Calculated properties

Task: estimate the DFT (PBEsol) result for W on the Ti site (W_{Ti}) in tetragonal Zr2TiC3 in I4/mmm (1 in 5).
Answer: substitutional energy 1.08 eV

Task: estimate the vdW-DF3-opt2 result for the (1 0 1) surface plane of tetragonal Hf5CuZn4 in P4/mmm (9.5 Å film).
Answer: calculated bandgap 0.00 eV